Simulation summary

With HSE06, we obtain for In on Hf's site near the interface of amorphous HfO2 on amorphous In3GaZn2O8 (0.7 Å into the amorphous HfO2 from interface 2, at a site bonded to 8 O) (remark: one site in one model; shallow levels aren't counted; includes a wider rearrangement of the stack) a stable defect charge at EF − EV = 0, with EV that of a-In3GaZn2O8 of 1 e and a q at EF = E_CBM of amorphous In3GaZn2O8 of -1 e.